DFT results

At the HSE06 hybrid DFT level, Cu on Zn's site next to a vacancy of O in wurtzite ZnO (P63mc) (charge +2, spin 1/2, about Cs symmetry, nucleus: Zn with 4 O at 1.95 to 2.01 Å, 3.15 Å from the atom with the most spin, mean of 2 alike) (remark: the isotropic part lacks core polarization) shows a smallest-magnitude principal value of the ⁶⁷Zn hyperfine tensor of 0.12 MHz, a ⁶⁷Zn principal hyperfine coupling constant (intermediate in magnitude) of -0.22 MHz and a zinc-67 hyperfine interaction along the principal axis of strongest coupling of 2.05 MHz.
According to HSE06 hybrid DFT, the (Zn(Ga) + Zn(Ga)) complex in IGZO (P2/m, no. 10) (Ga and Zn ordered in rows, charge -1, spin 1/2, about Cs symmetry, nucleus: Zn with 4 O at 1.96 to 2.00 Å, 2.0 Å from the atom with the most spin) (remark: the isotropic part lacks core polarization) has a smallest-magnitude principal value of the ⁶⁷Zn hyperfine tensor of -16.1 MHz, a ⁶⁷Zn principal hyperfine coupling constant (intermediate in magnitude) of -16.5 MHz and a zinc-67 hyperfine interaction along the principal axis of strongest coupling of -20.1 MHz.